First-principles data

O-deficient, Pb-doped monoclinic ZrO2 (P21/c), 9.38% of cation sites holding Pb and 4.69% of O sites empty for charge neutrality, stress-free, one quasi-random Zr29Pb3O61 cell; PBEsol (remark: not checked against measurements); average high-frequency dielectric constant ε∞: 5.56
silicon (Si), B_Si–Vac_Si, net spin 1 μB at charge 0 and 2 μB at charge -1; HSE06 (remark: the spin is unsure; the carrier changes its orbital on the way; such barriers missed their lab check, and real ones can be far lower); nonradiative electron capture barrier in the Marcus approximation, charge state 0 before capture: 0.03 eV; Marcus barrier height for hole trapping at the defect with charge -1: 0.30 eV